- non-crystalline SiO2 with 4.1 surface OH groups per square nanometer, reaction O-H* + RuCp2 → O-Ru(C5H5)* + CpH (RuCp2 = bis(cyclopentadienyl)ruthenium) at a full inhibitor layer of (dimethylamino)trimethylsilane (bound by SiMe3(NMe2) + H* → SiC3H9* + C2H7N; 2.8 per nm²), less one molecule per cell,, 1.45 nm² cell, gas at 10 Pa: transition-state theory on optB88-vdW//r2SCAN+rVV10 (remark: not checked against measurements; one patch of a glass that a learned potential made; the slab has a lower form; with estimated vibrations) E_a(from adsorbed state, 250 °C) in the Arrhenius rate law 2.10 eV, log10 of the surface reaction rate constant relative to the adsorbed state, k in s⁻¹, T = 250 °C -8.7, log10(k_−1/s⁻¹) for the reverse step at 250 °C 3.0, Arrhenius activation energy for desorption of the gaseous product at 250 °C 1.49 eV, log10 of the desorption rate constant of the gaseous product in s⁻¹ at 250 °C 3.6, log10 of the fraction of impinging molecules that react at 250 °C -17.5